Calculated properties

Calculations on the gas-phase dissociation Mo(C4H6)(CO)2 → Mo(CO)2 + 1,3-C4H6 (ligand: butadiene) with B2GP-PLYP-D3(BJ)//ωB97X-D3(BJ) (remark: not checked against measurements; a ground state's spin is unsure) yield a BDE at 0 K of 3.26 eV.

With r²SCAN-D4//ωB97X-D3(BJ), we obtain for the gas-phase dissociation CuH(acac) → CuH + acac (acac: acetylacetonato) (remark: not checked against measurements) a BDE at 0 K of 2.93 eV.

With PBE0-D3(BJ)//ωB97X-D3(BJ), we obtain for the dissociation of NbO2F into NbOF and O in the gas phase (remark: not checked against measurements) a BDE at 0 K of 6.58 eV.

With r²SCAN-D4//ωB97X-D3(BJ), we obtain for the gas-phase dissociation HNsBu2 → CH3CH2CH(CH3)NH + CH3CHCH2CH3 (parent molecule: di-sec-butylamine) (remark: not checked against measurements) a BDE at 0 K of 3.00 eV.

Calculations on vapor-phase AlF2(NH2) splitting into neutral AlF2 and NH2 fragments with B2GP-PLYP-D3(BJ)//ωB97X-D3(BJ) (remark: not checked against measurements) yield a BDE at 0 K of 4.56 eV.

With B2GP-PLYP-D3(BJ)//ωB97X-D3(BJ), we obtain for the gas-phase dissociation Ni(MeCp)(allyl) → Ni(allyl) + MeCp (remark: not checked against measurements) a BDE at 0 K of 4.31 eV.

With r²SCAN-D4//ωB97X-D3(BJ), we obtain for the gas-phase dissociation ZrCp(OH)3 → ZrCp(OH)2 + OH (remark: not checked against measurements) a BDE at 0 K of 4.95 eV.

With B2GP-PLYP-D3(BJ)//ωB97X-D3(BJ), we obtain for the gas-phase dissociation (SiMe2OMe)2O → CH3Si(O)(CH3)OCH3 + SiMe2(OMe) (parent molecule: 1,3-dimethoxytetramethyldisiloxane) (remark: not checked against measurements) a BDE at 0 K of 6.10 eV.

Calculations on the gas-phase dissociation tBuCHO → (CH3)2CCHO + CH3 (parent molecule: 2,2-dimethylpropanal) with B2GP-PLYP-D3(BJ)//ωB97X-D3(BJ) (remark: not checked against measurements) yield a BDE at 0 K of 3.10 eV.

Calculations on the gas-phase dissociation WO(OMe) → WO + OCH3 with CCSD(T)//ωB97X-D3(BJ) (remark: not checked against measurements; a ground state's spin is unsure) yield a BDE at 0 K of 4.33 eV.

With ωB97M-V//ωB97X-D3(BJ), we obtain for the gas-phase dissociation Ti(OMe)3(SMe) → Ti(OMe)2(SMe) + OCH3 (remark: not checked against measurements) a BDE at 0 K of 3.90 eV.

Calculations on the gas-phase dissociation EtCHO → CH2CHO + CH3 (parent molecule: propanal) with PBE0-D3(BJ)//ωB97X-D3(BJ) (remark: not checked against measurements) yield a BDE at 0 K of 3.43 eV.